Simulation summary

Formula & Case & Functional & Remark & Result \\
\hline
gas-phase reaction HfCp2Cl2 + Si(OSiH3)3 → HfCp2Cl + SiCl(OSiH3)3 & second reactant: a molecular model of an E′ centre, which is a threefold Si with an unpaired electron; surface modeled: silica & r2SCAN-D4//ωB97X-D3(BJ) & not checked against measurements; strong spin-orbit coupling is left out & reaction enthalpy at 298 K -39.8 kJ/mol \\
gas-phase ligand exchange MoCp2Cl2 + AlH3 → MoHCpCl2 + AlH2Cp & - & PBE0-D3(BJ)//ωB97X-D3(BJ) & not checked against measurements & reaction enthalpy at 298 K 27.6 kJ/mol \\
gas-phase oxidative addition NbHCp2 + NH3 → NbH2(NH2)Cp2 & - & PBE0-D3(BJ)//ωB97X-D3(BJ) & the same calculation in ωB97M-V missed its lab check on transition metals' reaction enthalpies & reaction enthalpy at 298 K -32.8 kJ/mol \\
protolytic elimination of HF from WO(OH)3F + H2O to form WO(OH)4 in the gas phase & - & PW6B95-D3(BJ)//ωB97X-D3(BJ) & the same calculation in ωB97M-V missed its lab check on transition metals' reaction enthalpies & reaction enthalpy at 298 K 47.0 kJ/mol \\
the gas-phase abstraction WO2Cl2 + GeH3 → WO2Cl + GeH3Cl & - & PBE0-D3(BJ)//ωB97X-D3(BJ) & the same calculation in ωB97M-V missed its lab check on transition metals' reaction enthalpies; strong spin-orbit coupling is left out & reaction enthalpy at 298 K 39.6 kJ/mol \\
bimolecular oxidative-addition reaction between IrCl(CO)3(g) and SiH2Cl2(g) producing Ir(SiH2Cl)Cl2(CO)3(g) & - & r2SCAN-D4//ωB97X-D3(BJ) & the same calculation in ωB97M-V missed its lab check on transition metals' reaction enthalpies & reaction enthalpy at 298 K 21.2 kJ/mol \\
gas-phase oxidative addition Ru(C2H5)Cp(CO) + PH3 → RuH(C2H5)(PH2)Cp(CO) & - & ωB97M-V//ωB97X-D3(BJ) & this method missed its lab check on transition metals' reaction enthalpies & reaction enthalpy at 298 K -35.4 kJ/mol; Gibbs energy of reaction at 100 °C and 1 bar 23.8 kJ/mol; Gibbs energy of reaction at 200 °C and 1 bar 39.6 kJ/mol; Gibbs energy of reaction at 300 °C and 1 bar 55.2 kJ/mol; Gibbs energy of reaction at 400 °C and 1 bar 70.7 kJ/mol \\
PH3 oxidative addition at Rh(Me-amd)(CO) forming RhH(Me-amd)(PH2)(CO) in the gas phase & Me-amd: N,N'-dimethylacetamidinate & PW6B95-D3(BJ)//ωB97X-D3(BJ) & the same calculation in ωB97M-V missed its lab check on transition metals' reaction enthalpies; the bond is only partly broken in the product & reaction enthalpy at 298 K -121.0 kJ/mol \\
metathesis reaction MoF5 + SiH2Cl2 → MoHF4 + SiHCl2F in the gas phase & - & ωB97M-V//ωB97X-D3(BJ) & not checked against measurements & reaction enthalpy at 298 K -59.7 kJ/mol; Gibbs energy of reaction at 100 °C and 1 bar -60.4 kJ/mol; Gibbs energy of reaction at 200 °C and 1 bar -61.1 kJ/mol; Gibbs energy of reaction at 300 °C and 1 bar -61.8 kJ/mol; Gibbs energy of reaction at 400 °C and 1 bar -62.6 kJ/mol \\
the gas-phase abstraction Ga(CH3)3 + O → Ga(CH2)(CH3)2 + OH & - & r2SCAN-D4//ωB97X-D3(BJ) & - & reaction enthalpy at 298 K -37.2 kJ/mol \\
gas-phase abstraction channel Ru(cymene)(chd) + OH → Ru(cyclo[C(CH(CH2)(CH3))CHCHC(CH3)CHCH])(chd) + H2O & chd: 1,3-cyclohexadiene, cymene: p-cymene & ωB97M-V//ωB97X-D3(BJ) & this method missed its lab check on transition metals' reaction enthalpies & reaction enthalpy at 298 K -66.3 kJ/mol; Gibbs energy of reaction at 100 °C and 1 bar -71.8 kJ/mol; Gibbs energy of reaction at 200 °C and 1 bar -73.5 kJ/mol; Gibbs energy of reaction at 300 °C and 1 bar -75.2 kJ/mol; Gibbs energy of reaction at 400 °C and 1 bar -77.1 kJ/mol \\
metathesis reaction MoO2I2 + SiCl4 → MoO2ClI + SiCl3I in the gas phase & - & ωB97M-V//ωB97X-D3(BJ) & not checked against measurements & reaction enthalpy at 298 K 20.0 kJ/mol; Gibbs energy of reaction at 100 °C and 1 bar 12.5 kJ/mol; Gibbs energy of reaction at 200 °C and 1 bar 10.5 kJ/mol; Gibbs energy of reaction at 300 °C and 1 bar 8.5 kJ/mol; Gibbs energy of reaction at 400 °C and 1 bar 6.5 kJ/mol \\
gas-phase reaction Ru(acac)2(CO) + C6H5OH → RuH(OC6H5)(acac)2(CO) & second reactant: a molecular model of a phenolic hydroxyl; surface modeled: an oxidised carbon mask, or a resist; acac: acetylacetonate & PBE0-D3(BJ)//ωB97X-D3(BJ) & not checked against measurements; a species has a lower, rearranged form; the path may end in a higher isomer of the product; a species is a high-lying triplet, not what would really form & reaction enthalpy at 298 K 186.9 kJ/mol \\
vapor-phase conversion of HfF4 to Hf(N(CH3)2)F3 by protonolysis with HN(CH3)2 (byproduct HF) & - & r2SCAN-D4//ωB97X-D3(BJ) & the same calculation in ωB97M-V missed its lab check on transition metals' reaction enthalpies & reaction enthalpy at 298 K 105.7 kJ/mol \\
gas-phase reaction between RhH(CO)4 and atomic Br yielding Rh(CO)4 and HBr by abstraction & - & ωB97M-V//ωB97X-D3(BJ) & this method missed its lab check on transition metals' reaction enthalpies & reaction enthalpy at 298 K -70.1 kJ/mol; Gibbs energy of reaction at 100 °C and 1 bar -81.0 kJ/mol; Gibbs energy of reaction at 200 °C and 1 bar -83.8 kJ/mol; Gibbs energy of reaction at 300 °C and 1 bar -86.5 kJ/mol; Gibbs energy of reaction at 400 °C and 1 bar -89.2 kJ/mol \\
protolytic elimination of H2 from SiH(CH3)3 + CH3SH to form Si(CH3)3(SCH3) in the gas phase & - & ωB97M-V//ωB97X-D3(BJ) & - & reaction enthalpy at 298 K -52.9 kJ/mol; Gibbs energy of reaction at 100 °C and 1 bar -39.1 kJ/mol; Gibbs energy of reaction at 200 °C and 1 bar -35.4 kJ/mol; Gibbs energy of reaction at 300 °C and 1 bar -31.9 kJ/mol; Gibbs energy of reaction at 400 °C and 1 bar -28.7 kJ/mol \\